Calculated properties

W_Ga + H near the interface of amorphous HfO2 on amorphous InGaZnO4 (6.1 Å deep in a-InGaZnO4, measured from interface 1) was studied in DFT-HSE06 (remark: one site in one model; includes a wider rearrangement of the stack; an unsure charge correction; not checked against measurements), where its H dissociation energy to interstitial H 5.8 Å into a-InGaZnO4, E_F at the VBM of a-InGaZnO4 equals -0.16 eV, its binding energy (positive if bound) relative to interstitial H 5.8 Å into the amorphous InGaZnO4, Fermi level at mid-gap of amorphous InGaZnO4 equals -0.16 eV and its binding energy versus interstitial H 5.8 Å into amorphous InGaZnO4, positive if bound, n-type limit with E_F at the a-InGaZnO4 CBM equals -0.16 eV.